Computed values

Crystal	Space group	Case	Theory	Remark	Result
NiWTi$_2$	P4/mmm, No. 123	-	HSE06	-	incompressibility 184 GPa
TeOCl2	Pca21	-	HSE06+D3(BJ)	doubtful: it relaxed to a cell whose proportions differ from the given one's by over 8%	calculated minimum direct energy gap 4.083 eV
In$_6$Zn$_3$Hf$_2$La	C2/m, No. 12	-	PBEsol	-	DOS within ~0.4 eV of E$_F$ 0.360 states/eV per atom; polycrystalline shear modulus in the Voigt-Reuss-Hill approximation 46.50 GPa; Young's modulus (Voigt–Reuss–Hill average) 117.3 GPa; maximum zone-centre vibrational frequency of the computational cell 207.9 cm-1; Poisson's ratio (Hill) 0.261; v$_L$ (polycrystal) 3.957 km/s
RbLi2SbBr6	R-3	-1.6% biaxial strain in the (0001) plane	r2SCAN	-	calculated VBM–CBM gap 3.31 eV
In$_2$SrI$_4$	C2/m, No. 12	at 2 GPa	PBEsol	without LO-TO splitting	top zone-centre optical mode 143 cm-1
Al$_8$P$_7$As	R3m, No. 160	-	rVV10	-	calculated minimum direct energy gap 2.299 eV
Zr2Cu4ZnAl	P-3m1	-	PET-OMat-S (machine-learned potential)	-	average volume per atom 15.4 Å^3/atom
WCaSrBaO$_6$	F$\bar{4}$3m, No. 216	in the BaSrCaSeO$_6$ lattice	DD-r2SCANH	-	calculated VBM–CBM gap 5.22 eV